First-principles data

## ZnAs(010) [Pbca] covered by LaTaO4(001) [P21/c]
r2SCAN+rVV10 with HSE06 band edges results
barrier height for holes going from LaTaO4 to ZnAs: -3.00 eV
barrier height for electrons going from ZnAs to LaTaO4: 1.07 eV

## Pbca ZnAs(010) on P-4m2 InGaSb2(100) [zincblende (110)]
r2SCAN+rVV10 with HSE06 band edges results
barrier height for holes going from ZnAs to InGaSb2: -0.34 eV
barrier height for electrons going from InGaSb2 to ZnAs: 0.49 eV

## I-42d MgGeP2(101) on I-42d CuGaSe2(101), fit 2
r2SCAN+rVV10 with HSE06 band edges results
remark: this method missed its lab check
barrier height for holes going from MgGeP2 to CuGaSe2: -0.28 eV

## Pmn21 Cu2ZnSiS4(010) on Pnma Cd2GeAs4(100)
r2SCAN+rVV10 with HSE06 band edges results
barrier height for holes going from Cu2ZnSiS4 to Cd2GeAs4: -0.63 eV
barrier height for electrons going from Cd2GeAs4 to Cu2ZnSiS4: 1.34 eV

## Pnma PrScO3(101) on Pbca ZnSb(100)
r2SCAN+rVV10 with HSE06 band edges results
remark: 4f levels left out
barrier height for holes going from PrScO3 to ZnSb: -2.42 eV
barrier height for electrons going from ZnSb to PrScO3: 3.07 eV

## ZnSnAs2(100) [I-42d] covered by ZnGeAs2(100) [I-42d], coincidence cell 3
HSE06 hybrid DFT results
remark: not checked against measurements
barrier height for holes going from ZnGeAs2 to ZnSnAs2: -0.05 eV
barrier height for electrons going from ZnSnAs2 to ZnGeAs2: 0.34 eV

## I4mm Pb2ZrTiO6(110) [perovskite (100)] on Fm-3m LiF(100)
r2SCAN+rVV10 with HSE06 band edges results
barrier height for holes going from Pb2ZrTiO6 to LiF: 3.65 eV
barrier height for electrons going from LiF to Pb2ZrTiO6: -5.09 eV

## I-42d ZnGeP2(101) on I-42d CuGaSe2(101), fit 2
r2SCAN+rVV10 with HSE06 band edges results
remark: this method missed its lab check
barrier height for holes going from ZnGeP2 to CuGaSe2: 0.17 eV

## ZnSnSb2(100) [I-42d] covered by InAs(100) [F-43m], coincidence cell 3
HSE06 hybrid DFT results
remark: not checked against measurements
barrier height for holes going from InAs to ZnSnSb2: -0.60 eV
barrier height for electrons going from ZnSnSb2 to InAs: -0.67 eV

## I-42m Cu2CdGeTe4(110) on I4mm Pb2ZrTiO6(100) [perovskite (110)]
r2SCAN+rVV10 with HSE06 band edges results
barrier height for holes going from Cu2CdGeTe4 to Pb2ZrTiO6: 2.18 eV
barrier height for electrons going from Pb2ZrTiO6 to Cu2CdGeTe4: -0.48 eV

## RbNdO2(10-14) [R-3m] covered by BaTiO3(11-20) [R3m]
r2SCAN+rVV10 with HSE06 band edges results
remark: 4f levels left out
barrier height for holes going from BaTiO3 to RbNdO2: -0.96 eV
barrier height for electrons going from RbNdO2 to BaTiO3: -2.08 eV

## MgSiAs2(001) [I-42d] covered by CdSnP2(100) [I-42d]
r2SCAN+rVV10 with HSE06 band edges results
remark: not checked against measurements
barrier height for holes going from CdSnP2 to MgSiAs2: 0.02 eV

## Bi2Te3(0001) [R-3m] covered by MoSe2(0001) [P63/mmc]
r2SCAN+rVV10 with HSE06 band edges results
barrier height for holes going from MoSe2 to Bi2Te3: -0.06 eV
barrier height for electrons going from Bi2Te3 to MoSe2: 1.25 eV

## MgRh2O4(110) [Fd-3m] covered by Ba2BiSbO6(10-14) [R-3]
r2SCAN+rVV10 with HSE06 band edges results
remark: this method missed its lab check
barrier height for holes going from Ba2BiSbO6 to MgRh2O4: 0.07 eV
barrier height for electrons going from MgRh2O4 to Ba2BiSbO6: -0.45 eV

## InPS4(100) [I-4] covered by Ge4As2Te7(0001) [R-3m]
r2SCAN+rVV10 with HSE06 band edges results
barrier height for holes going from Ge4As2Te7 to InPS4: 2.85 eV
barrier height for electrons going from InPS4 to Ge4As2Te7: -0.50 eV

## GeTe(100) [Fm-3m] covered by LaAsTe(101) [Pnma]
r2SCAN+rVV10 with HSE06 band edges results
remark: this method missed its lab check
barrier height for holes going from LaAsTe to GeTe: -0.04 eV

## Ta2O5(100) [C2/c] covered by ZnAs(001) [Pbca]
r2SCAN+rVV10 with HSE06 band edges results
barrier height for holes going from ZnAs to Ta2O5: 4.21 eV
barrier height for electrons going from Ta2O5 to ZnAs: 0.45 eV

## ZnSnAs2(100) [I-42d] covered by InAs(100) [F-43m], coincidence cell 3
HSE06 hybrid DFT results
remark: not checked against measurements
barrier height for holes going from InAs to ZnSnAs2: -0.09 eV
barrier height for electrons going from ZnSnAs2 to InAs: -0.46 eV

## SrHfO3(010) [Pnma] covered by AlInAs2(001) [P-4m2] [zincblende (100)]
r2SCAN+rVV10 with HSE06 band edges results
remark: this method missed its lab check
barrier height for holes going from AlInAs2 to SrHfO3: 2.70 eV
barrier height for electrons going from SrHfO3 to AlInAs2: -1.65 eV

## Cmcm Ca3VN3(100) on Pm-3m Sr3BiN(100)
r2SCAN+rVV10 with HSE06 band edges results
remark: this method missed its lab check
barrier height for holes going from Ca3VN3 to Sr3BiN: -0.51 eV

## SrO2(001) [I4/mmm] covered by BaTiO3(100) [Amm2]
r2SCAN+rVV10 with HSE06 band edges results
barrier height for holes going from BaTiO3 to SrO2: -1.17 eV
barrier height for electrons going from SrO2 to BaTiO3: -2.36 eV

## P-62m CaAgP(10-10) on Fddd RuGa2(001)
r2SCAN+rVV10 with HSE06 band edges results
barrier height for holes going from CaAgP to RuGa2: -0.27 eV
barrier height for electrons going from RuGa2 to CaAgP: -0.72 eV

## Si(110) [Fd-3m] covered by CuCl(110) [F-43m], coincidence cell 2
r2SCAN+rVV10 with dielectric-dependent hybrid r2SCAN band edges results
remark: this method missed its lab check
barrier height for holes going from CuCl to Si: -0.41 eV

## Bi2OS2(001) [P4/nmm] covered by SrSnO3(010) [Pnma]
r2SCAN+rVV10 with HSE06 band edges results
barrier height for holes going from SrSnO3 to Bi2OS2: -1.88 eV
barrier height for electrons going from Bi2OS2 to SrSnO3: 1.03 eV

## P63/m Si3N4(0001) on Pnma Cd2GeAs4(100)
r2SCAN+rVV10 with HSE06 band edges results
barrier height for holes going from Si3N4 to Cd2GeAs4: -1.24 eV
barrier height for electrons going from Cd2GeAs4 to Si3N4: 3.81 eV

## I41/a BaAu2O4(100) on Fm-3m HfO2(111)
r2SCAN+rVV10 with HSE06 band edges results
barrier height for holes going from BaAu2O4 to HfO2: 0.29 eV
barrier height for electrons going from HfO2 to BaAu2O4: -2.13 eV

## CaCd2As2(0001) [P-3m1] covered by C(111) [Fd-3m]
r2SCAN+rVV10 with HSE06 band edges results
barrier height for holes going from C to CaCd2As2: -0.22 eV
barrier height for electrons going from CaCd2As2 to C: 4.18 eV